| compound | case | theory | remark | result |
|---|---|---|---|---|
| interstitial O near the interface of amorphous HfO2 on amorphous InGa3Zn2O8 | 1.1 Å into the amorphous InGa3Zn2O8 from interface 1, bonded to 1 Hf + 1 O at charge +2, bonded to 1 Ga + 1 Hf + 1 In at charge -2 | HISS | one site in one model; a metastable level in HSE06; the glass itself may hold the carrier; includes a wider rearrangement of the stack; not converged with the cell's size; the same calculation in HSE06 missed its lab check | 0/-1 CTL referenced to the VBM of amorphous InGa3Zn2O8 2.85 eV |
| V_O with added H near the a-Al2O3/a-InGa3Zn2O8 interface | distance from interface 1 into the amorphous Al2O3: 1.2 Å | HSE06 | one site in one model; one charge is only metastable; the defect moves or rebonds away from this site; this method missed its lab check | +1/0 CTL referenced to the VBM of amorphous InGa3Zn2O8 4.74 eV; +1/-1 CTL referenced to the VBM of amorphous InGa3Zn2O8 4.10 eV |